Computed values

Task: estimate the DFT (PBE) result for GeSi₆ (R3m, No. 160) (+3% [11-20]/[1-100] shear strain).
Answer: calculated smallest direct gap 1.050 eV

Q: What does hybrid DFT (HSE06) give for Bi₂O₃ (P-3m1, No. 164)?
A: The calculated band gap is 1.98 eV.
Measurements on Bi2O3 (P21/c) find a band gap of 2.8 eV (approximate).